First-principles data

In3Ga3S2Se4 (space group No. 8), 2D sheet, layer count 2 by PBE+D3 (remark: doubtful) → electron affinity 4.20 eV
Si2N2O, thin film exposing the (110) face, approximately 9 Å thick, with As on the outermost N sites by GGA-PBEsol → electron affinity 4.64 eV
cubic InN, (110) facet, 7.1 Å thin film by LDA → electron affinity 4.99 eV [experiment: InN (P63mc): electron affinity = 5.7 eV]
PbSb2O6-type CaSb2O6 (space group No. 162), (11-20) facet, 10.5 Å thin film by revTPSS → electron affinity 5.16 eV